[DFT (r2SCAN)] LiScPtSi in F-43m: calculated band-gap energy = 1.36 eV
[hybrid DFT (HSE06)] C₃H₆N₂O₂S in P2₁/c: calculated band-gap energy = 5.20 eV
[hybrid DFT (HSE06)] Ta12O29 in C2/m: calculated band-gap energy = 0.00 eV
[hybrid DFT (HSE06)] O₂ZrF₅ in Cmmm: calculated band-gap energy = 1.10 eV
[hybrid DFT (HSE06)] sodium yttrium scandium telluride Na₃Y₂ScTe₆ in C2/m: calculated band-gap energy = 1.68 eV
[hybrid DFT (HSE06)] C₁₂H₁₀Cl₂Cu₂N₂ in P2₁/c: calculated band-gap energy = 1.82 eV
[hybrid DFT (HSE06)] Zr₂As₂SeS in Imm2: calculated band-gap energy = 0.00 eV
[DFT (r2SCAN)] Ta2Si2O8(SO4) in Cc: calculated band-gap energy = 4.41 eV
[hybrid DFT (HSE06)] Tl2GeIBrCl2 in I4mm: calculated band-gap energy = 1.94 eV
[hybrid DFT (HSE06)] C₁₄H₂₄O₂ in P2₁: calculated band-gap energy = 5.53 eV
[hybrid DFT (HSE06)] PaBr11 in P-1: calculated band-gap energy = 2.81 eV
[hybrid DFT (HSE06)] calcium magnesium copper silicide CaMg₂Cu₂Si₂ in R3̄m: calculated band-gap energy = 0.00 eV
[hybrid DFT (HSE06)] Y₂GeS in I4₁/amd: calculated band-gap energy = 0.00 eV
[hybrid DFT (HSE06)] ScRbGeCl₆ in P312: calculated band-gap energy = 4.35 eV
[hybrid DFT (HSE06)] potassium thallium bromide K₃Tl₂Br₅ in C2/m: calculated band-gap energy = 4.45 eV
[hybrid DFT (HSE06)] Pd2HfTe3 in P21/m: calculated band-gap energy = 0.00 eV